First-principles data

amorphous 3:1:2 indium-gallium-zinc oxide, In atom (neighbours O at 2.03, 2.24, 2.25 and 2.28 Å; H at 1.74 Å; nearest metal Zn at 2.99 Å; 1.74 Å from the defect) at interstitial H (charge -1; as H on metal; nearest metals In at 1.7 Å, Zn at 2.4 Å, Zn at 2.4 Å, Zn at 2.5 Å and In at 2.8 Å)
functional: LAK ΔSCF on r2SCAN geometries
remark: not checked against measurements; a learned potential made the glass; usually not the lowest form at this charge; without the cell's charged background, about 0.2 eV higher per unit of positive charge
In 3d chemical shift in binding energy, referenced to the average of all In sites in the defect-free film: 0.12 eV

Ru_Cu in a-Cu<sub>50</sub>Zr<sub>50</sub>, site average
functional: PBEsol on r2SCAN geometries
remark: the same calculation in r2SCAN missed its lab check; a learned potential made the glass; some hops end in hardly any well; only 1 site gave a value; sites were chosen for an easy hop of the host's atom
relative activation energy for vacancy hopping vs Cu (barrier difference less binding): -0.15 eV

V_O defect in the interface region of a-Al<sub>2</sub>O<sub>3</sub> on a-In<sub>3</sub>GaZn<sub>2</sub>O<sub>8</sub>, mixed In/Zn coordination (3 In, 1 Zn), 2.6 Å inside a-In<sub>3</sub>GaZn<sub>2</sub>O<sub>8</sub> from interface 1
functional: TASK
remark: one site in one model; the glass itself may hold the carrier; the defect moves or rebonds away from this site; a lower structure may be missing; the same calculation in HSE06 missed its lab check
E(+2/0) − E<sub>V</sub>, with E<sub>V</sub> of amorphous In<sub>3</sub>GaZn<sub>2</sub>O<sub>8</sub>: 1.30 eV

O adatom on free-standing monolayer MoSi<sub>2</sub>N<sub>4</sub>
functional: r2SCAN+rVV10
remark: an unsure charge correction; such values missed their lab check
charge-state transition level (2-/-) referenced to the VBM: 1.46 eV
charge-state transition level (2-/-) under the CBM: 0.44 eV
vacuum-referenced (-1/-2) charge transition level: -4.01 eV

HfZrO<sub>4</sub> (space group No. 65), F<sub>O</sub>, at the 4g position coordinated by 1 Hf and 2 Zr atoms, mean bond length 2.10 Å, optimal growth conditions for incorporation, with F and O chemical potentials of -4.97 and -5.42 eV referenced to the pure elements
functional: r2SCAN with HSE06 band edges + a polaron self-interaction correction
remark: the host itself is unstable; the chemical potentials are unsure; not checked against measurements
defect formation energy ΔH<sub>D</sub>,q (q = 0, E<sub>F</sub> = E<sub>V</sub>): 0.60 eV

BaCuP (space group P63/mmc), r2SCAN structure
functional: LAK + Boltzmann transport with a constant relaxation time
remark: the same calculation in r2SCAN missed its lab check on Hall coefficients for a constant mean free path; the mean Hall coefficient's sign depends on the scattering that is assumed; so anisotropic that a polycrystal's value can lie far from the mean
ordinary low-field Hall coefficient R<sub>H</sub> for B ∥ a at 295 K (negative for electrons): -52.0 ×10⁻¹⁰ m³/C
R<sub>H</sub> (ordinary, B → 0, B ∥ c, T = 295 K, negative if electron-like): 122 ×10⁻¹⁰ m³/C
ordinary R<sub>H</sub> at 295 K (low-field limit, directional average, negative if electron-like): 5.96 ×10⁻¹⁰ m³/C

amorphous HfO<sub>2</sub> with 6.7×10¹⁴ OH/cm², reaction O-H* + HfCp(NMe2)3 → O-Hf(C5H5)(NMe2)2* + HNMe2 (HfCp(NMe2)3 = (cyclopentadienyl)tris(dimethylamido)hafnium) at a full inhibitor layer of butanethiol (bound by BuSH + OH* → C4H9S* + H2O; 3.3 per nm²), A = 1.19 nm², P = 10 Pa
functional: transition-state theory on r2SCAN+rVV10
remark: not checked against measurements; one patch of a glass that a learned potential made; with estimated vibrations
log10 of the net turnover frequency in s⁻¹ at 150 °C, neglecting competing reactions: -12.5
log10 of the net turnover frequency in s⁻¹ at 250 °C, neglecting competing reactions: -10.8
log10 of the net turnover frequency in s⁻¹ at 350 °C, neglecting competing reactions: -9.6

amorphous-phase InGaZnO<sub>4</sub>, O atom (bonded to 1 In and 3 Zn; 2.56 Å from the defect) at interstitial H (charge -1; as H on metal; nearest metals Zn at 1.8 Å, Ga at 1.8 Å, In at 2.1 Å, In at 2.7 Å and Zn at 3.1 Å)
functional: HSE06 on r2SCAN geometries
remark: such values missed their lab check; a learned potential made the glass; usually not the lowest form at this charge; the sign means little, as η is near 1
¹⁷O C_Q: 2.22 MHz

H/Si(111) at a coverage of one H on every top-layer Si atom, etch step (*Si)Si(OH)3 + H2O(g) + NH3(g) → *SiH + NH3(g) + Si(OH)4(g) (H2O breaking the last Si-Si back bond, with NH3 as the proton's relay; once the site has reacted with 2 H2O), periodic slab with a lateral area of 1.15 nm²
functional: HSE06-D3(BJ)//r2SCAN+rVV10 with a ωB97M-V cluster correction
remark: r2SCAN+rVV10 missed its lab check on barriers; a higher saddle may lie on the way
intrinsic activation barrier (referenced to the adsorbed reactants): 0.86 eV
transition-state energy relative to the separated reactants: -0.10 eV

C (space group No. 227), La<sub>C</sub>, q = +1, no scattering by free electrons or holes
functional: PBEsol (partly with r2SCAN force constants) + T-matrix and Boltzmann transport
remark: the same calculation in r2SCAN missed its lab check on dopants that give free carriers; from a small supercell, whose images affect the defect strongly
defect concentration at which κ<sub>latt</sub>(300 K) is 10% below its defect-free value: 8.8e+17 per cm³
defect concentration at which κ<sub>latt</sub>(300 K) is 50% below its defect-free value: 1.3e+19 per cm³

amorphous In-Ga-Zn oxide (In:Ga:Zn = 2:1:2), O atom (bonded to 3 In and 1 Zn at 1.95 to 2.26 Å), defect-free, quenched sample 2
functional: LAK on r2SCAN geometries
remark: such values missed their lab check; a learned potential made the glass
¹⁷O C_Q: 1.79 MHz

TaCl<sub>5</sub>(ads) on Al<sub>3</sub>Ta(110) with Al termination
functional: rev-vdW-DF2
vibrational zero-point energy change accompanying adsorption: 0.01 eV
net charge of the adsorbed species by Bader analysis: -1.92 e
Δφ on adsorption at 1.4 nm² per adsorbate: 0.96 eV
highest adsorbate normal-mode frequency (harmonic approximation): 304 cm-1

Ru(0001) with one hcp-bound O atom per four top-layer Ru atoms (2×2 periodicity), C atom (bonded to 2 H, C and Ga; one of 3 alike) of intact adsorbed GaEt3, surface concentration Γ = 0.99 nm⁻²
functional: PBEsol ΔSCF on r2SCAN+rVV10 geometries
remark: not checked against measurements; at best metastable, as a reacted form is lower
core-level C 1s binding-energy shift (relative to C bonded to 2 H, C and Ga in gaseous GaEt3, after adding the adsorbate-free surface's work function): -1.03 eV

MoOCl<sub>3</sub> + CH<sub>3</sub> → MoOCl<sub>2</sub> + CH<sub>3</sub>Cl (abstraction, gas phase)
functional: PBE0-D3(BJ)//ωB97X-D3(BJ)
remark: the same calculation in ωB97M-V missed its lab check on activation energies
enthalpy barrier at 298 K with respect to the free reactants on the triplet potential energy surface: 14.5 kJ/mol

am-SiO<sub>2</sub> with a surface concentration of 4.1 Si-CH<sub>3</sub> moieties per nm², Hf atom (bonded to 4 Br, and to 2 O of the surface) of intact adsorbed HfBr4, surface concentration Γ = 0.69 nm⁻²
functional: r2SCAN+rVV10
remark: one small patch, and a learned potential made the glass
shortest Hf–Br bond length: 2.47 Å
largest bonded Hf–Br distance: 2.56 Å
minimum Hf–O bond distance to the substrate: 2.35 Å
Hf-O bond length to surface (max): 2.41 Å
height h above the top non-H atom of the adsorbate-free slab: 0.5 Å

4H-SiC, F<sub>i</sub>–F<sub>i</sub> complex, 4H polytype, charge -1, spin 1/2, about Cs symmetry, nucleus: C with 4 Si at 1.85 to 1.89 Å, 2.65 Å from the atom with the most spin, mean of 2 alike
functional: HSE06
remark: this charge is never the stable one
¹³C hyperfine A-tensor eigenvalue closest to zero: 23.9 MHz
¹³C hyperfine principal value A<sub>2</sub> (intermediate in magnitude): 24.2 MHz
¹³C hyperfine principal value A<sub>zz</sub> (largest in magnitude): 35.0 MHz
core-polarization contribution to the ¹³C isotropic hyperfine coupling constant: -2.91 MHz

a-Al<sub>2</sub>O<sub>3</sub> between two Mo(110) contacts (6.2 extra O/nm²), O atom (bonded to 1 Al at 1.75 Å and 2 Mo at 2.01 to 2.20 Å; 1.7 Å into the amorphous Al2O3 from the electrode's outer plane) in a stack
functional: PBEsol ΔSCF on r2SCAN geometries
remark: atoms' shifts narrowly missed their lab check; one small model of the interface; the stack has a lower, rebuilt form; the oxide's binding energies are probably too high
E<sub>B</sub>(O 1s) relative to E<sub>F</sub>, calibrated to one measured peak: 530.33 eV

pair of neutral H and He atoms in vacuum, lowest state identified, spin-unrestricted SCF
functional: scalar-relativistic r2SCAN
spin-squared expectation value ⟨S²⟩ at 0.05 Å: 0.75
spin-squared expectation value ⟨S²⟩ at 0.07 Å: 0.75
spin-squared expectation value ⟨S²⟩ at 0.1 Å: 0.75
spin-squared expectation value ⟨S²⟩ at 0.125 Å: 0.75
spin-squared expectation value ⟨S²⟩ at 0.15 Å: 0.75
spin-squared expectation value ⟨S²⟩ at 0.2 Å: 0.75

the aqueous equilibrium [Pd(H2O)4]²⁺ + NO3⁻ ⇌ [Pd(NO3)(H2O)3]⁺ + H2O, ligand, in any protonation state: nitrate
functional: r2SCAN-D4/SMD//B3LYP-D4 with no outer waters
remark: the same calculation in ωB97M-V/SMD missed its lab check; the method's mean absolute error on like measurements is 8.8 log units
log10 of the stability constant at 25 °C: 7.4

clean (110) surface of rutile-phase TiO<sub>2</sub> following HCl adsorption to a coverage of 2.6 molecules/nm², lateral cell area of 1.15 nm²
functional: r2SCAN+rVV10
remark: sensitive to the slab's thickness
number of cleaved back bonds in the supercell: 0.0

electron-induced heterolytic cleavage TeOF → TeF⁺ + O⁻ in the gas phase
functional: CCSD(T)//ωB97X-D3(BJ)
remark: not checked against measurements
0 K thermochemical threshold energy: 11.66 eV

F-covered Ir(111) at a coverage of 5.2 F atoms/nm², starting from the clean surface, reaction HF(g) → F(surface) + 1/2 H2(g), lateral cell area of 0.76 nm²
functional: r2SCAN+rVV10
remark: this method missed its lab check
mean energy of reaction for building up this coverage from zero: 0.17 eV

HfO<sub>2</sub> (polar orthorhombic, No. 29) doped with Al on 12.5% of cation sites and F on 6.25% of anion sites, fully relaxed, single Hf<sub>28</sub>Al<sub>4</sub>O<sub>60</sub>F<sub>4</sub> SQS
functional: PBEsol
remark: a more distorted form of the stress-free polar phase is lower
orientationally averaged static dielectric constant, clamped cell: 22.5
clamped static relative permittivity along a (long axis): 19.0
static dielectric tensor component ε<sub>22</sub> at constant strain: 22.6
ε<sub>c</sub> at fixed strain (static, polar axis): 26.0

the gas-phase dissociative electron attachment e⁻ + W(CO)4(SMe2) → W(CO)3(SMe2)⁻ + CO
functional: B2GP-PLYP-D3(BJ)//ωB97X-D3(BJ)
remark: not checked against measurements
0 K thermochemical threshold energy: 0.73 eV

dissociative ionization of gaseous CH<sub>2</sub>ClBr into CHClBr + H⁺ + 2 e⁻ by electron impact
functional: r2SCAN-D4//ωB97X-D3(BJ)
0 K thermochemical threshold energy: 17.45 eV

β-Si<sub>3</sub>N<sub>4</sub>(0001) with 6.0 × 10¹⁴ cm⁻² OH and 6.0 × 10¹⁴ cm⁻² NH, reaction O-H* + Ru(acac)2(CO)2 → O-Ru(acac)(CO)2* + Hacac (Ru(acac)2(CO)2 = bis(acetylacetonato)dicarbonylruthenium), A = 1.50 nm², P = 10 Pa
functional: transition-state theory on r2SCAN+rVV10
remark: this method missed its lab check on sticking probabilities; the saddle may be that of another motion; the slab has a lower form
log10 of the net turnover frequency in s⁻¹ at 150 °C, neglecting competing reactions: -7.4
log10 of the net turnover frequency in s⁻¹ at 250 °C, neglecting competing reactions: -6.0
log10 of the net turnover frequency in s⁻¹ at 350 °C, neglecting competing reactions: -5.4
log10 of the net turnover frequency in s⁻¹ at 450 °C, neglecting competing reactions: -5.0

bare α-Al2O3(0001), O atom (in C2H3O2; bonded to C, and to Al of the surface) of reacted acetic acid (split into C2H3O2 (on Al) and H (on O)), coverage 0.73 per nm²
functional: PBEsol ΔSCF on r2SCAN+rVV10 geometries
remark: other products may be lower
O 1s core-level binding energy (CLBE, from the surface's pre-adsorption vacuum level, aligned to one measured peak): 537.63 eV
ΔBE(O 1s) vs. the substrate peak: 2.17 eV

Ni (space group No. 225), He<sub>i</sub>, ferromagnetic, under 1 bar of He, if no compound forms
functional: RPBE
remark: not checked against measurements
log₁₀ c<sub>eq</sub> (dissolved He atoms per host atom, T = 100 °C): -69.0
log₁₀ c<sub>eq</sub> (dissolved He atoms per host atom, T = 400 °C): -40.8
log₁₀ c<sub>eq</sub> (dissolved He atoms per host atom, T = 800 °C): -27.6

wurtzite GaN(0001) sandwiched between short-circuited Mo-terminated MoN(0001) electrodes, 8 cation planes thick, NiAs-type MoN strained to fit the film, single domain
functional: RPBE on r2SCAN+rVV10 geometries
remark: the same calculation in r2SCAN+rVV10 missed its lab check; an interface reacted; carriers spilled into the film in r2SCAN+rVV10, so barriers and fields reflect a pinned band edge, not the interface; includes any change in the interface's bonding
electron barrier with polarization pointing away from the electrode minus that with it pointing toward the electrode: -0.55 eV

MoOCl<sub>4</sub>* + Si(CH<sub>3</sub>)<sub>3</sub>* → MoOCl<sub>3</sub>* + SiCl(CH<sub>3</sub>)<sub>3</sub>* on Mo(110)
functional: RPBE//rev-vdW-DF2
remark: this method puts whole depositions too far uphill
reaction energy relative to isolated adsorbed species, without coadsorbate interactions: 0.14 eV

reaction Ti(N(CH3)2)2(NH3)Cl* → Ti(N(CH3)2)2(NH2)Cl* + H* on N/Ti-terminated TiN(100)
functional: RPBE//rev-vdW-DF2
activation barrier relative to the adsorbed reactant: 0.92 eV

gas-phase reaction TiMe(NMe2)3 → Ti(NMe2)3 + Me
functional: r2SCAN-D4//PBE0-D3(BJ)
bond dissociation enthalpy at 298 K: 266.4 kJ/mol